Compound, Case, Method, Remark, Result
the reaction Ti(N(CH3)2)4* + H* → Ti(N(CH3)2)3* + HN(CH3)2* on Al-terminated Al3Ti(110), -, optB88-vdW//rev-vdW-DF2, this method puts whole depositions too far uphill, "reaction energy E_rxn, non-interacting separate adsorbates -1.10 eV"
"cleavage of adsorbed SiCl2N(C(CH3)(NCH3))(CH3) into surface-bound N,N'-dimethylacetamidinate and SiCl2 on the silicon-terminated (011) face of IrSi (axes chosen so that b < a < c)", "Me-amd: N,N'-dimethylacetamidinate", RPBE//rev-vdW-DF2, not checked against measurements, "reaction energy E_rxn, non-interacting separate adsorbates -0.52 eV"
"clean GaAs(001)-c(4×4)β, strained by −3.0% in its plane", "reaction 2 As (top layer) → As2(g) + a dimer vacancy (desorption of a group V dimer) at the two atoms of one dimer (bare As and bare As), the block's central dimer, A_cell = 1.20 nm²", HSE06-D3(BJ)//r2SCAN+rVV10, not checked against measurements; for the first to leave a perfect terrace, "overall reaction energy, products separated 5.52 eV"
Si(100)-(2×1):H with one H per dimer atom, "reaction butanal → C4H8O(H)* (in which the surface's Si-H bond parts, with what it took from the surface in brackets), in-plane cell area 1.18 nm²", optB88-vdW//r2SCAN+rVV10, not checked against measurements, "energy of the adsorbed products relative to the separated reactants, with surface annealing -1.89 eV"
bromine transfer from adsorbed SiBr3I to the Si-terminated TiSi(210) surface (b < c < a setting) to form adsorbed SiBr2I, -, r2SCAN+rVV10//rev-vdW-DF2, not checked against measurements, "reaction energy E_rxn, non-interacting separate adsorbates -1.90 eV"
the reaction cyclo[C(CHCH3)CHCHCHCHCH]* → cyclo[C(CHCH2)CHCHCHCHCH]* + H* on Mo(111), -, r2SCAN+rVV10//rev-vdW-DF2, not checked against measurements, "reaction energy E_rxn, non-interacting separate adsorbates -0.44 eV"
cleavage of adsorbed HCO into adsorbed CO and one H adatom on the Si-terminated (021) face of TiSi2 in the C49 structure (lattice constants ordered a < c < b), -, rev-vdW-DF2, not checked against measurements, "reaction energy E_rxn, non-interacting separate adsorbates -0.04 eV"
clean W(110), "reaction [C4H10N]* + MoCl5 → Cl* + [C4H10N]MoCl4* at a full inhibitor layer of butylamine (bound by BuNH2 → C4H10N* + ½ H2; 6.1 per nm²), less one molecule per cell,, in-plane cell area 1.48 nm²", optB88-vdW//r2SCAN+rVV10, not checked against measurements, adsorbed-product state energy with respect to the isolated reactants -2.62 eV; overall energy change of reaction from isolated reactants to isolated products 0.32 eV
"loss of one H atom from adsorbed CH2C to the Co(0001) surface, leaving CHC* and H*", -, RPBE//rev-vdW-DF2, not checked against measurements, "reaction energy E_rxn, non-interacting separate adsorbates -0.03 eV"
elementary step SiH2SiH2* → 2SiH2* on NiSi(111) (Ni/Si-terminated), -, RPBE//rev-vdW-DF2, not checked against measurements, "reaction energy E_rxn, non-interacting separate adsorbates -0.18 eV"
reaction RhCp(CO)2* → RhCp(CO)* + CO* on Al/Rh-terminated RhAl(110), -, r2SCAN+rVV10//rev-vdW-DF2, this method puts whole depositions too far uphill, "reaction energy E_rxn, non-interacting separate adsorbates -0.73 eV"
"amorphous Si3N4 with 4.3 NH2 and 4.3 NH per nm², carrying the product of N-H* + RuCp2 → N-Ru(C5H5)* + CpH", "reaction Ru(C5H5)* + H2 → RuH* + CpH, in-plane cell area 1.16 nm²", rev-vdW-DF2//r2SCAN+rVV10, not checked against measurements; its edge-sharing tetrahedra may be unusually reactive; one patch of a glass that a learned potential made; the reference surface relaxed to a lower form; the slab has a lower form; the surface rearranged as it relaxed, overall energy change of reaction from isolated reactants to isolated products 2.90 eV
reaction Sc(cyclo[CCHCHCHCH])Cp2* → ScCp2* + cyclo[CCHCHCHCH]* on Al/Sc-terminated Al3Sc(111), -, RPBE//rev-vdW-DF2, this method puts whole depositions too far uphill; the surface itself rearranges, "reaction energy E_rxn, non-interacting separate adsorbates 0.07 eV"
"loss of one Cl atom from adsorbed Al(CH3)3Cl to the Cu(111) surface, leaving Al(CH3)3* and Cl*", -, optB88-vdW//rev-vdW-DF2, this method puts whole depositions too far uphill, "reaction energy E_rxn, non-interacting separate adsorbates -0.11 eV"
clean TiN (100) facet, "reaction [C4H9S]* + MoF6 → F* + [C4H9S]MoF5* at a full inhibitor layer of butanethiol (bound by BuSH → C4H9S* + ½ H2; 5.6 per nm²), in-plane cell area 1.78 nm²", r2SCAN+rVV10, not checked against measurements; in the adsorbed product the ligand only bridges to the surface; other bonds change too; the reference layer relaxed to a lower form, adsorbed-product state energy with respect to the isolated reactants -1.74 eV
a-Zn2SiO4, "reaction Zn-O + H2O → Zn-OH + H-O of one molecule with one Zn-O bond, one representative bond of length 1.9 Å between the attacked Zn (bound to 4 O) and the departing O (bound to 1 Si and 2 Zn, at 113° and 119° to the bond)", PBE0-D3(BJ) on r2SCAN+rVV10 geometries, the same calculation in r2SCAN+rVV10 missed its lab check on reaction energies; a learned potential made the glass; other bonds change too; the search is unsure in glasses with a metal; the attacked bond doesn't fully break; includes a lasting rearrangement of the glass, "net reaction energy E_rxn (reference: molecule in vacuum and empty glass matrix, negative values favorable) 0.80 eV"
the reaction SiCl2I2* → SiCl2I* + I* on Si-terminated NbSi2(10-12), -, RPBE//rev-vdW-DF2, not checked against measurements, "reaction energy E_rxn, non-interacting separate adsorbates -1.28 eV"
otherwise hydrogen-covered germanium (001)-(2×1) surface, "reaction SiH3* + H* → SiH2* + H2(g) (elimination from an adsorbed fragment; the group's H leaves with the other site's H) at the two atoms of one dimer (Ge-SiH3 and Ge-H), in-plane supercell area 2.56 nm²", rev-vdW-DF2//r2SCAN+rVV10, not checked against measurements, energy change of reaction to the separated products at the most favorable site identified 1.08 eV
reaction Ru(Cp)* → Ru(cyclo[CCHCHCHCH])* + H* on Ru(10-11), -, RPBE//rev-vdW-DF2, this method puts whole depositions too far uphill, "reaction energy E_rxn, non-interacting separate adsorbates 0.53 eV"
the reaction CH3CH2CH2CH* → CH3CH2CH2C* + H* on Si-terminated tetragonal WSi2(112), -, RPBE//rev-vdW-DF2, not checked against measurements, "reaction energy E_rxn, non-interacting separate adsorbates -0.24 eV"
the reaction CH2C* → CHC* + H* on Si-terminated TaSi2(10-12), -, RPBE//rev-vdW-DF2, not checked against measurements, "reaction energy E_rxn, non-interacting separate adsorbates 0.03 eV"
hydrogenated amorphous SiCN with 39 atomic percent hydrogen (simulated as Si36N22C28H54), "reaction Si-CH3 + NH3 → Si-NH2 + CH4 of one molecule with one Si-CH3 bond, one site picked for a low-lying product, d(Si–C) = 1.85 Å, attacked Si bound to 2 N + 2 C, leaving C to 3 H + 1 Si, ∠Si–C–X = 108°, 110°, 114°", rev-vdW-DF2 on r2SCAN+rVV10 geometries, the same calculation in r2SCAN+rVV10 missed its lab check on reaction energies; the glass is a bond-switching model, "ΔE_rxn (vs. free molecule + empty glass, by-product removed to the gas phase, negative = favourable) -0.94 eV"
amorphous SiBCN with 8% H (modelled as Si28B24N54C8H10), "reaction Si-C + HF → Si-F + H-C of one molecule with one Si-C bond, mean over 3 typical bonds", PBE0-D3(BJ) on r2SCAN+rVV10 geometries, the same calculation in r2SCAN+rVV10 missed its lab check on reaction energies; the glass is a bond-switching model; this glass's gap and easiest reactions may be those of defects; many such bonds gave no path, "net reaction energy E_rxn (reference: molecule in vacuum and empty glass matrix, negative values favorable) -0.09 eV"
amorphous HfO2 with 6.7 OH per 100 Å² of surface, "reaction O-H* + HfCl4 → O-HfCl3* + HCl at a full inhibitor layer of bis(dimethylamino)dimethylsilane (bound by SiMe2(NMe2)2 + H* → SiC4H12N* + C2H7N; 1.7 per nm²), less one molecule per cell,, in-plane cell area 1.19 nm²", HSE06-D3(BJ)//r2SCAN+rVV10, not checked against measurements; one patch of a glass that a learned potential made, overall energy change of reaction from isolated reactants to isolated products -1.48 eV
the reaction SiH3Cl* → SiH3* + Cl* on Si-terminated PtSi(011) (axes b < a < c), -, r2SCAN+rVV10//rev-vdW-DF2, not checked against measurements, "reaction energy E_rxn, non-interacting separate adsorbates -1.64 eV"
dissociation of Mo(NH2)(CO)3* into Mo(NH2)(CO)2* and CO* on Mo/N-terminated β-Mo2N(001), -, RPBE//rev-vdW-DF2, this method puts whole depositions too far uphill; the surface itself rearranges, "reaction energy E_rxn, non-interacting separate adsorbates -0.80 eV"
H-elimination step cyclo[CH(O)CHCHCHCH]* → cyclo[CCH(O)CHCHCH]* + H* on an Rh(211) slab, -, r2SCAN+rVV10//rev-vdW-DF2, not checked against measurements; the slab's lower magnetic state isn't used, "reaction energy E_rxn, non-interacting separate adsorbates -0.16 eV"
"methylated a-SiO2 slab modeling SiOCH, bearing 2.8 Si-CH3 groups and 1.4 OH groups per nm²", "reaction OH* + aniline → NHPh* + H2O, in-plane cell area 1.45 nm²", r2SCAN+rVV10, not checked against measurements; one patch of a glass that a learned potential made; the slab may have a lower form, adsorbed-product state energy with respect to the isolated reactants -0.21 eV; overall energy change of reaction from isolated reactants to isolated products 0.24 eV; ΔE_des (gaseous product) 0.45 eV
"loss of one H atom from adsorbed CH3C(O)CHCHCHCH to the Ir(111) surface, leaving CH3C(O)CHCCHCH* and H*", -, optB88-vdW//rev-vdW-DF2, not checked against measurements, "reaction energy E_rxn, non-interacting separate adsorbates -0.23 eV"
Mo(CO)* → Mo* + CO* step on silicon-terminated Mo5Si3(110), -, RPBE//rev-vdW-DF2, this method puts whole depositions too far uphill, "reaction energy E_rxn, non-interacting separate adsorbates 0.61 eV"
SiCl2CH2CHCH2* ⟶ SiClCH2CHCH2* + Cl* at the Ni-terminated (100) facet of δ-phase Ni2Si (lattice constants b < a < c), -, r2SCAN+rVV10//rev-vdW-DF2, not checked against measurements, "reaction energy E_rxn, non-interacting separate adsorbates 0.01 eV"
decomposition of surface-bound Ru(PF3)4 to Ru(PF3)3* and PF3* on Ru/Si-terminated CsCl-type RuSi (110), -, RPBE//rev-vdW-DF2, this method puts whole depositions too far uphill, "reaction energy E_rxn, non-interacting separate adsorbates -2.06 eV"